Calculated properties

| crystal | space group | functional | electronic density of states at the Fermi level N(EF) [per eV per atom] |
|---|---|---|---|
| Sc3Mo4 | I4/mmm | r2SCAN | 0.83 |
| Ca2AuZn2P3 | P6_3/mmc | r2SCAN | 0.064 |
| TiNi6Al | P4/mmm | r2SCAN | 0.57 |
| Ca2Ni4ZnGa3 | P-4m2 | r2SCAN | 0.51 |
| Y3Ni5Al19 | Cmcm | r2SCAN | 0.26 |
| Ti6Rh2Al | C2/m | r2SCAN | 0.96 |
| NbWMo2B4 | Amm2 | r2SCAN | 0.37 |
| Y2Pd2Sn | C2/c | r2SCAN | 0.40 |